Task: estimate the r2SCAN meta-GGA result for R3m InGaZnO$_{4}$ with Ta substituted for 6.25% of the Ga atoms (7.7×10²⁰ cm⁻³) (Ga and Zn on separate crystal planes, periodically arranged neutral dopants, cell fixed to the undoped r2SCAN one, spin-orbit interaction omitted) (remark: the same calculation in HSE06 missed its lab check).
Answer: calculated ΔE$_{g}$ on doping (host-like band edges) 0.018 eV

Q: What does r²SCAN+rVV10 give for single Ga atom on freestanding pristine graphene (adatom binding site, substrate supercell of 72 atoms)?
A: The E$_{vac}$ − E$_{F}$ on the atom's side is 3.25 eV.

Q: What does r²SCAN+rVV10 give for the added Ru atom (originally bonded to 3 Ru) carrying 2 Cl and 2 CO on Ru(0001) with an adatom (1.57 nm² cell) (remark: a state may be metastable; its electronic state is in doubt)?
A: The Bader charge on Ru is 0.55 e, the total ligand charge from Bader analysis is -1.79 e, the outward shift of the Ru atom is 0.24 angstrom, the length of the shortest bond between Ru and a surface atom is 2.40 angstrom and the number of unbroken bonds between the Ru atom and the surface is 3.

Q: What does HSE06 (partly with r²SCAN force constants) + T-matrix and Boltzmann transport give for the point defect Pd$_{\mathrm{In}}$ in bixbyite In$_{2}$O$_{3}$ (1 × 10²⁰ cm⁻³ defects in the +1 charge state on S$_{6}$ indium sites, excluding phonon scattering by free carriers) (remark: the same calculation in r2SCAN missed its lab check on dopants that give free carriers; the defect's scattering is probably a little low)?
A: The k$_{L}$ (T = 300 K, boundary scattering length 20 nm) is 3.63 W/m·K, the k$_{L}$ (T = 300 K, boundary scattering length 100 nm) is 5.95 W/m·K and the k$_{L}$ (T = 300 K, boundary scattering length 1000 nm) is 9.84 W/m·K.